{"compound": "Mg2Cd2SeTe3", "space_group": "Amm2", "system": "+2% uniaxial strain along [001]", "method": "PBE", "unit-cell parameter a [angstrom]": 4.532, "b-axis lattice constant [angstrom]": 9.073, "c lattice constant [angstrom]": 13.11, "density [g/cc]": 4.530, "average nearest-neighbour interatomic distance [angstrom]": 2.742, "shortest bond length from Cd to its first coordination sphere [angstrom]": 2.733}
{"compound": "ordered Ga0.5Al0.5As", "space_group": "Cm, no. 8", "system": "(100) biaxial strain, ε = -0.8%", "method": "PBEsol", "unit-cell parameter a [angstrom]": 14.93, "b-axis lattice constant [angstrom]": 3.983, "c lattice constant [angstrom]": 6.884, "density [g/cc]": 4.507, "average nearest-neighbour interatomic distance [angstrom]": 2.446, "shortest bond length from Al to its first coordination sphere [angstrom]": 2.443}
{"compound": "monoclinic barium bismuth oxide", "space_group": "C2/m, no. 12", "system": "(001) biaxial strain, ε = +1%", "lab value": "BaBiO3 (perovskite, C2/m): a = 4.354 Å (pseudo-cubic cell parameter of monoclinic crystal, powder x-ray diffraction, on the paper's own axes); unstrained BaBiO3 (orthorhombic): density = 7.88 g/cm³", "method": "r2SCAN", "unit-cell parameter a [angstrom]": 10.76, "b-axis lattice constant [angstrom]": 6.219, "c lattice constant [angstrom]": 6.199, "density [g/cc]": 7.795, "average nearest-neighbour interatomic distance [angstrom]": 2.266, "shortest bond length from Bi to its first coordination sphere [angstrom]": 2.138}
{"compound": "t-elemental selenium", "lab value": "a = 4.366, c = 4.959 Å (hexagonal (hP3))", "method": "r2SCAN", "remark": "doubtful", "unit-cell parameter a [angstrom]": 4.490}
{"compound": "KGeAsBr2", "space_group": "P-6m2, no. 187", "system": "P = 1.5 GPa", "method": "PBE", "unit-cell parameter a [angstrom]": 4.414, "c lattice constant [angstrom]": 9.310, "density [g/cc]": 3.662, "average nearest-neighbour interatomic distance [angstrom]": 2.750}
{"compound": "MgZnO2", "space_group": "Pm", "system": "-1% biaxial strain in the (010) plane", "method": "PBEsol", "unit-cell parameter a [angstrom]": 5.577, "b-axis lattice constant [angstrom]": 3.304, "c lattice constant [angstrom]": 10.20, "density [g/cc]": 4.299, "average nearest-neighbour interatomic distance [angstrom]": 1.964, "shortest bond length from Zn to its first coordination sphere [angstrom]": 1.963}
{"compound": "CdGeBi2", "space_group": "P-4m2, no. 115", "method": "LDA", "unit-cell parameter a [angstrom]": 4.357, "c lattice constant [angstrom]": 5.581, "density [g/cc]": 9.450, "average nearest-neighbour interatomic distance [angstrom]": 2.965}
{"compound": "Ga2NP", "space_group": "R3m, no. 160", "method": "PBE", "unit-cell parameter a [angstrom]": 3.561, "c lattice constant [angstrom]": 17.66, "density [g/cc]": 4.737, "average nearest-neighbour interatomic distance [angstrom]": 2.089}